{"compound": "GdTiO₃ (100)", "space_group": "No. 62", "system": "5.6 Å thick film", "method": "DFT-PBEsol", "net magnetization [Bohr magnetons per atom]": 1.20}
{"compound": "PdCu₈", "space_group": "No. 139", "method": "DFT-PBEsol", "DOS within ~0.2 eV of EF [states/eV per atom]": 0.302}
{"compound": "MnAlTe4", "space_group": "P2/m", "system": "sheet, 2 layers", "method": "rev-vdW-DF2", "theoretical band-gap energy [eV]": 0.00}
{"compound": "AgInSiSe₄", "space_group": "No. 82", "system": "Hf_In, 1 in every 5 substituted", "method": "mBJ", "net magnetic moment of the simulation cell (spin only) [μB]": 1, "max. atomic spin moment ms [μB]": 0.531}
{"compound": "FePt₂Ni", "space_group": "No. 123", "method": "BEEF-vdW", "DOS within ~0.4 eV of EF [states/eV per atom]": 0.939, "spin polarisation of the electronic states near the Fermi level [%]": -57.43, "max. atomic spin moment ms [μB]": 3.154}
{"compound": "AgIn₂AsSe₂", "space_group": "No. 119", "method": "GAM", "E_form [eV atom⁻¹]": -0.27}
{"compound": "LaNiCuSi₂", "system": "(100)-cut slab, ~8 Å thick, indexed on the ordered crystal's axes, outermost Cu replaced by Au", "method": "hybrid DFT (HSE06)", "work function Φ [eV]": 3.95}
{"compound": "SrCu3O4", "space_group": "Pm-3n", "method": "hybrid DFT (HSE06)", "DOS within ~0.4 eV of EF [states/eV per atom]": 0.322}
{"compound": "Fe₂CoNi₄ (110)", "space_group": "No. 139", "system": "8.7 Å thick film", "method": "DFT (r2SCAN)", "work function Φ [eV]": 4.60}
{"compound": "AmCl₃", "space_group": "No. 176", "system": "neutral Liᵢ, 24-atom host supercell", "method": "hybrid DFT (HSE06)", "net magnetic moment of the simulation cell (spin only) [μB]": 37, "max. atomic spin moment ms [μB]": 5.924}
{"compound": "SnGe4Si", "space_group": "P1", "system": "neutral Sn vacancy (next to 4 Ge), 24-atom cell", "method": "DFT-PBEsol", "DOS within ~0.4 eV of EF [states/eV per atom]": 0.210}
{"compound": "TiTaNbRh", "space_group": "No. 99", "system": "Au_Rh, 12.5% Au-doped", "method": "DFT (r2SCAN)", "DOS within ~0.4 eV of EF [states/eV per atom]": 0.768}
{"compound": "Ta₃Mo", "space_group": "No. 139", "system": "neutral V_Ta (site 3 of 3), 32-atom host supercell", "method": "DFT-PBEsol", "DOS within ~0.4 eV of EF [states/eV per atom]": 1.048}
{"compound": "BaAg₂", "space_group": "No. 191", "method": "DFT-PBEsol", "remark": "without LO-TO splitting", "highest optical phonon frequency at Γ [cm⁻¹]": 134}
{"compound": "Y₄TaN₅", "space_group": "No. 79", "system": "As_N (6-fold site), 1 in every 20 substituted", "method": "hybrid DFT (HSE06)", "DOS within ~0.4 eV of EF [states/eV per atom]": 0.175}
{"compound": "CoCu₄", "system": "(0001)-cut slab, approximately 10 Å thick, {111} in cubic notation", "method": "rVV10+SOC", "work function Φ [eV]": 5.07}